Computed values

Within DFT-PBEsol, CoFe (Pm-3m, #221) (pure shear stress on the (110) plane in the [1-11] direction) is found to have a cell magnetic moment M_tot (2 atoms, 0% shear strain) of 4.46 Bohr magnetons, a cell magnetic moment M_tot (2 atoms, 1.4% shear strain) of 4.46 Bohr magnetons, a cell magnetic moment M_tot (2 atoms, 3.5% shear strain) of 4.45 Bohr magnetons, a cell magnetic moment M_tot (2 atoms, 7% shear strain) of 4.44 Bohr magnetons, a cell magnetic moment M_tot (2 atoms, 10.5% shear strain) of 4.41 Bohr magnetons and a cell magnetic moment M_tot (2 atoms, 14% shear strain) of 4.36 Bohr magnetons.